Computed values

| Crystal | System | Functional | Remark | Energy of the quartet relative to the doublet [kJ/mol] |
|---|---|---|---|---|
| gaseous Rh(CH3CH(CH3)O)F5 | - | r2SCAN-D4//ωB97X-D3(BJ) | spin-contaminated; a ground state's spin is unsure; a species has a lower, rearranged form | -18.3 |
| gaseous Ru(CH3O)2F3 | - | ωB97M-V//ωB97X-D3(BJ) | a ground state's spin is unsure | 5.0 |
| gaseous Ni(CH3NC(CH2)NCH3)(Me-amd) | Me-amd: N,N'-dimethylacetamidinate | r2SCAN-D4//ωB97X-D3(BJ) | - | 30.5 |